* 4H-carborundum, point defect Ti$_\text{C}$, 4H polytype, C(h) site, +1 charge state, 1 unpaired electron, off-site Ti akin to an interstitial adjacent to a vacancy: r2SCAN + T-matrix (remark: not checked against measurements; the defect's scattering is probably a little low; a charged defect's resonance can depend on the cell's size; leaves out scattering by the defect's spin or reorientation) first (lowest) phonon-scattering resonance frequency, from phase shifts, whether sharp or broad 5.1 THz